| Crystal | Space group | Functional | Atomic volume [Å^3/atom] |
|---|---|---|---|
| monoclinic HfSn₃Se₂S₆ | C2/m, #12 | r2SCAN+D3(BJ) | 23.8 |